crystal, space group, system, method, remark, γ_surf [J/m²]
magnesium mercury zinc sulfide Mg₂HgZnS₄, I4̄2m, "(100) surface plane, d_slab = 14.2 Å", HISS+SOC, doubtful: it includes the strain energy of another functional's geometry, 1.07